Computed values

Pd₃Pt₅P (palladium platinum phosphide) (space group Cmcm, no. 63) was studied in GGA-PBEsol, where its volume equals 14.7 Å³/atom. ZrCrB₄ (zirconium chromium boride) (space group Cmmm, no. 65) was studied in r2SCAN meta-GGA, where its volume equals 9.1 Å³/atom. MoRhSi (space group Pnma) was studied in r2SCAN meta-GGA, where its volume equals 13.9 Å³/atom. Within r2SCAN meta-GGA, Y₃Pa₂Ir₃ intermetallic (space group P6₃/mcm, no. 193) is found to have a volume of 22.9 Å³/atom. Within r2SCAN meta-GGA, DyHgSn intermetallic (space group P6̄2m, no. 189) is found to have a volume of 25.3 Å³/atom. KBaAlF₆ (potassium barium aluminum fluoride) (space group P6₃mc, no. 186) was studied in r2SCAN meta-GGA, where its volume equals 14.1 Å³/atom. Within rev-vdW-DF2, KCu2As2 (space group I4/mmm) is found to have a volume of 18.9 Å³/atom. Zr₆FeSe₂ (zirconium iron selenide) (space group P6̄2m, no. 189) was studied in r2SCAN meta-GGA, where its volume equals 19.5 Å³/atom.